DFT results

Compound	Space group	Case	Functional	Quadrupole coupling eQVzz/h of ⁶⁹Ga [MHz]	Field-gradient asymmetry η	Net spin on the atom (in its Voronoi cell) [electrons]	Net s spin on the atom (in its PAW sphere) [electrons]	Net p spin on the atom (in its PAW sphere) [electrons]	Net d spin on the atom (in its PAW sphere) [electrons]
wurtzite GaN	P63mc	Fe on Ga's site next to a vacancy of N, charge +1, spin 5/2, about Cs symmetry, nucleus: Ga with 4 N at 1.94 to 1.97 Å, 3.18 Å from the atom with the most spin, mean of 2 alike	hybrid DFT (HSE06)	7.52	0.42	0.009	0.002	0.005	0.004